Computed values

PBEsol+SOC gives Mn5Si in Cmmm a net moment of 0.51 μB/atom.
PBEsol gives D019 WCo3 ((10-10) biaxial strain, ε = -1.5%) a net moment of 0.15 μB/atom.
PBEsol gives TiNb2Mn3 in P4/mmm (+1% uniaxial deformation along [100]) a net moment of 0.05 μB/atom.
rMS-RPBEl gives NiF3 in R-3c (on the lattice of PdF3) a net moment of 0.25 μB/atom.
HISS predicts that GdVO4 in P4/nbm (-3% uniaxial strain along [110]) has a net moment of 1.17 μB/atom.
LDA+U predicts that GdGa3O6 in R3 has a net moment of 0.70 μB/atom.
HSE06 gives CoPt2Ni in C2/m a net moment of 1.09 μB/atom.
LDA predicts that MgRuCoSi in F-43m (cell parameters taken from MgRuRhSi) has a net moment of 0.00 μB/atom.
PBEsol predicts that Na2Rh in Fm-3m (P = 2 GPa) has a net moment of 0.00 μB/atom.
PBEsol gives FePtCu2 in P4mm (cell parameters taken from FeNiCu2) a net moment of 0.64 μB/atom.
HSE06 gives Mg2Co3Ga in R-3m (+1% biaxial strain in the (0001) plane) a net moment of 0.98 μB/atom.
HSE06 predicts that TaFeRh2 in P4/mmm (cell parameters taken from TaRuRh2) has a net moment of 0.67 μB/atom.
SCAN gives HfMnAuRh in F-43m a net moment of 1.17 μB/atom.
WC gives chromium(III) nitride in P-6m2 (cell parameters taken from MoN) a net moment of 0.35 μB/atom.
revTPSS predicts that RbCrS2 in R3m has a net moment of 0.75 μB/atom.
WC gives tetragonal Fe2B in I4/mcm a net moment of 1.20 μB/atom. As measured, it has a saturation moment per atom of 1.27 μB (extrapolated to 0 K).